Within GLLB-SC, Mg6STeSe4 (C2/m) is found to have a hole eff. mass (directional harmonic avg.) of 0.456 m_e.
Cu2AgNi (I4/mmm) was studied in PET-OMat-S (machine-learned potential), where its E_f equals 0.12 eV/atom.
Within r²SCAN, the (010) surface of MgSnO2 (Ama2) (9.3 Å film) is found to have an EA of 2.45 eV.
Within rVV10, Mg on the Nb site (MgNb) in 2H-NbS2 (1 in 8) is found to have a DOS within ~0.4 eV of E_F of 0.622 states/eV per atom.
Within SevenNet-0 (machine-learned potential), Ni5MgP2 (Immm) is found to have a lowest optical-branch frequency at the BZ center (negative for an imaginary mode) of 66.60 cm^-1.
Within GGA-PBEsol, Ca on the Nb site (CaNb) in cubic Laves phase Co2Nb (1 in 8) is found to have a DOS within ~0.4 eV of E_F of 1.422 states/eV per atom.
Within r²SCAN, a thin film exposing the (100) face of CoScC2 (about 12 Å thick, with Fe for the outermost Co) (remark: doubtful) is found to have a work function φ of 3.75 eV.
Within r²SCAN, W3MnB8 (Pm) is found to have a volume of 9.0 A^3/atom.
Within HSE, HAlSO5 (C2/c) is found to have a theoretical maximum gap around the Fermi energy of 8.132 eV and a theoretical E_LUMO − E_HOMO of 8.132 eV.
Rh3La2Ge(10-10) (P63/mmc) (14.6 Å film) was studied in MACE-MPA-0 (machine-learned potential), where its γ_surf equals 1.11 J/m^2.
Within GGA-PBEsol, Zr on the Hf site (ZrHf) in TaHfGe (I4/mmm) (10% Zr) is found to have a DOS within ~0.4 eV of E_F of 0.468 states/eV per atom.
Within DFT-LDA, a neutral P vacancy in Y4SnPTe2 (P2/m) (32-atom cell) is found to have a DOS within ~0.4 eV of E_F of 0.368 states/eV per atom.